With r2SCAN, we obtain for Co3 Fe3 O8 (C2/m) a net magnetic moment μ of 0.07 μ_B/atom.
With PBE, we obtain for A15 Nb3Si (Pm-3n) a net magnetic moment μ of 0.00 μ_B/atom.